First-principles data

[r²SCAN+D3(BJ)] trigonal As2PS6 in P-31m (remark: doubtful: the cell and its end members may not have kept one structure): mixing energy relative to AsS2 and PS2 in the P-3m1 structure = -31.89 meV atom⁻¹